First-principles data

We ran LDA+U on CdCo3O4 [R-3m, No. 166] and found that its calculated VBM–CBM gap is 0.0 eV. We ran vdW-DF-cx on C9H5N [P-1] and found that its calculated VBM–CBM gap is 2.9 eV.